* Ag6Al (space group I4/mmm), (101) surface, 8.7 Å film: PBEsol surface energy γ 1.19 J/m2